Calculated properties

Cmc21 Al4CO4(010) on I41/amd HfSiO4(110) by r2SCAN+rVV10 → interfacial work of separation 1.26 J m-2, closest atomic contact across the interface 1.86 Å, interfacial dipole -0.778 eV
Pnma NdRhO3(001) on Fd-3m Ge(110) by r2SCAN+rVV10 with HSE06 band edges (remark: 4f levels left out) → valence-band offset (NdRhO₃ minus Ge) -1.61 eV, conduction-band offset (NdRhO₃ minus Ge) -0.0188 eV